First-principles data

1. intermetallic CaAg2Zn2 (I4/mmm, no. 139): DFT (r2SCAN) density of states within about 0.2 eV of the Fermi level 0.420 states/eV per atom
2. NiCu4Al5 (P4/mmm), (101) surface, 8.7 Å film: DFT (r2SCAN) (remark: doubtful) density of states within about 0.2 eV of the Fermi level 0.266 states/eV per atom
3. Sc2HfIr2 (P-3m1): DFT (r2SCAN) density of states within about 0.2 eV of the Fermi level 0.550 states/eV per atom
4. intermetallic Sc5CoGa4(110) slab (P4/mmm, no. 123), 6.8 Å thick film: hybrid DFT (HSE06) density of states within about 0.2 eV of the Fermi level 0.429 states/eV per atom, spin polarisation near the Fermi level 14.33 %, largest spin moment on one atom 1.801 μB
5. intermetallic MoRh3Zn2(101) slab (P4/mmm, no. 123), 5.4 Å thick film: WC density of states within about 0.2 eV of the Fermi level 0.699 states/eV per atom
6. intermetallic Fe2Rh3Cu(10-10) slab (P-3m1, no. 164), 7.2 Å thick film: hybrid DFT (HSE06) (remark: doubtful: the cells may differ in a second way, such as a distortion that only some of them made, so their differences needn't come from the stated change) density of states within about 0.2 eV of the Fermi level 0.340 states/eV per atom, spin polarisation near the Fermi level -52.45 %, largest spin moment on one atom 3.550 μB
7. intermetallic Ti3Ir2Pt (P4/mmm, no. 123): SOGGA density of states within about 0.2 eV of the Fermi level 1.007 states/eV per atom
8. Cr3N (chromium nitride) (P6322, no. 182): DFT (PBEsol) density of states within about 0.2 eV of the Fermi level 0.934 states/eV per atom
9. intermetallic Ag2CuAl2 (Imm2, no. 44): hybrid DFT (HSE06) density of states within about 0.2 eV of the Fermi level 0.264 states/eV per atom
10. intermetallic Pd6InBi2, film, in (10-10) orientation,, ~13 Å thick, indexed on the ordered crystal's axes: DFT (PBEsol) density of states within about 0.2 eV of the Fermi level 0.350 states/eV per atom
11. 2H-niobium(IV) telluride: BEEF-vdW density of states within about 0.2 eV of the Fermi level 0.989 states/eV per atom
12. SrCa2Ga2 (I4/mmm), (100) surface, 12.1 Å film: DFT (PBEsol) density of states within about 0.2 eV of the Fermi level 0.959 states/eV per atom
13. Zr4CN3(11-20) slab (P-3m1, no. 164), 8.0 Å thick film: hybrid DFT (HSE06) density of states within about 0.2 eV of the Fermi level 0.455 states/eV per atom
14. MnFe5Ni4 (P4mm), (110) surface, 3.4 Å film: hybrid DFT (HSE06) (remark: doubtful: the run may have ended in a false, metastable or unconverged electronic or spin state) density of states within about 0.2 eV of the Fermi level 0.275 states/eV per atom, spin polarisation near the Fermi level -4.30 %
15. W3Ag (Immm), (010) surface, 8.8 Å film: optB88-vdW density of states within about 0.2 eV of the Fermi level 0.830 states/eV per atom
16. intermetallic TiMo3(110) slab (Fm-3m, no. 225), 6.6 Å thick film: hybrid DFT (HSE06) density of states within about 0.2 eV of the Fermi level 0.872 states/eV per atom
17. intermetallic HfZr3Pd2(110) slab (P4mm, no. 99), 7.0 Å thick film: DFT (PBEsol) density of states within about 0.2 eV of the Fermi level 1.333 states/eV per atom
18. Hf2As (P-62m), (10-10) surface, 12.5 Å film: HSE12 density of states within about 0.2 eV of the Fermi level 0.390 states/eV per atom
19. intermetallic Ni2CuAl4(11-20) slab (R-3m, no. 166), 6.1 Å thick film: DFT (r2SCAN) density of states within about 0.2 eV of the Fermi level 0.419 states/eV per atom
20. intermetallic Zr5VRu4 (P4/mmm, no. 123): N12 (remark: not the ground state; doubtful) density of states within about 0.2 eV of the Fermi level 0.688 states/eV per atom
21. intermetallic MoMn2Ga (P4/mmm, no. 123): WC (remark: doubtful) density of states within about 0.2 eV of the Fermi level 1.209 states/eV per atom, mean Fermi velocity 1.989 10⁵ m/s, spin polarisation near the Fermi level 23.32 %, largest spin moment on one atom 2.315 μB
22. VSn2Se6 (vanadium tin selenide) (R-3, no. 148), 2D slab, 2L: rVV10 (remark: not the ground state; doubtful) density of states within about 0.2 eV of the Fermi level 0.307 states/eV per atom
23. intermetallic Au3In4Sn2(100) slab (I-4m2, no. 119), 4.6 Å thick film: vdW-DF density of states within about 0.2 eV of the Fermi level 0.536 states/eV per atom
24. Mo2ZrSe4Te2 (Cm, no. 8): rVV10 density of states within about 0.2 eV of the Fermi level 0.539 states/eV per atom